DFT results

According to DFT-HSE06, Ca on Y's site next to Zr on Y's site in cubic Y2O3 (Ia-3) (charge -1, spin 1/2, on the Y site with 6 O at a mean 2.28 Å and the Y site with 6 O at a mean 2.28 Å, about C1 symmetry, nucleus: Ca with 6 O at 2.35 to 2.44 Å, part of the defect, 3.57 Å from the atom with the most spin) (remark: the isotropic part lacks core polarization) has a principal ⁴³Ca hyperfine value (smallest in size) of -0.39 MHz, a principal ⁴³Ca hyperfine value (middle in size) of -0.40 MHz and a principal ⁴³Ca hyperfine value (largest in size) of -0.52 MHz.